We ran PBEsol on Pb₄GeSTe₄ (I4mm) and found that its formation energy is -0.30 eV per atom.